α-quartz GeO2, germanium–oxygen divacancy, charge -2, atom: Ge with 4 O at 1.68 to 1.81 Å, 3.0 Å from the defect; PBEsol ΔSCF on r2SCAN geometries (remark: such values missed their lab check; an unsure alignment); Ge 2p core-level shift relative to the perfect crystal -1.97 eV
HfO2-on-germanium system with (001) substrate orientation, Ge atom (bonded to 1 Cl at 2.22 Å and 3 Ge at 2.43 to 2.55 Å; bonded to the added Cl; 0.8 Å into the Ge from the interface) at a Ge dangling bond (backed by three Ge) with added Cl (charge 0; 0.2 Å into the amorphous HfO2 from the interface) in a stack; r2SCAN ΔSCF on HSE06 geometries (remark: atoms' shifts narrowly missed their lab check; one small model of the interface; includes a wider rearrangement of the stack); Ge 2p BE shift (zero at the mean line inside defect-free Ge) 0.57 eV
SiO2 on strained Si0.75Ge0.25(001) lattice-matched in plane to Si, Ge atom (bonded to 3 Si at 2.39 to 2.47 Å; 2.0 Å from the defect's centre; 6.6 Å into the Si0.75Ge0.25 from the interface) at a Ge vacancy (charge -1; spin moment 1 μB; 7.7 Å into the Si0.75Ge0.25 from the interface) in a stack; PBEsol ΔSCF on HSE06 geometries (remark: atoms' shifts narrowly missed their lab check; one small model of the interface; the alloy is an ordered stand-in; the mean of any spin-split line); XPS binding-energy shift of Ge 2p from the same atom's defect-free value -0.71 eV
SiO2 on strain-relaxed Si0.25Ge0.75(001), Ge atom (bonded to 1 Si at 2.40 Å and 2 Ge at 2.52 to 2.54 Å; 0.0 Å from the defect's centre; 0.3 Å into the Si0.25Ge0.75 from the interface) at a Ge dangling bond (backed by two Ge and one Si) (charge -1; 0.3 Å into the Si0.25Ge0.75 from the interface) in a stack; r2SCAN ΔSCF on HSE06 geometries (remark: atoms' shifts narrowly missed their lab check; one small model of the interface; the alloy is an ordered stand-in); ΔBE(Ge 2p) vs. the interior average of defect-free Si0.25Ge0.75 -1.16 eV
GeO2-on-germanium system with (001) substrate orientation, Ge atom (bonded to 4 Ge at 2.45 to 2.50 Å; 3.2 Å from the defect's centre; 2.0 Å into the Ge from the interface) at interstitial H (charge +1; 4.1 Å into the Ge from the interface) in a stack; HSE06 ΔSCF (remark: atoms' shifts narrowly missed their lab check; one small model of the interface); XPS binding-energy shift of Ge 2p from the same atom's defect-free value 0.33 eV